First-principles data

r2SCAN run on VTiNaO4 [Pnma, no. 62] finished: ρ = 4.28 g/cm3, formation energy with respect to competing phases = -7 meV per atom, cohesive energy = 5.94 eV atom⁻¹
r2SCAN+D4 run on AsPSe3 [P21/c] finished: ρ = 4.20 g/cm3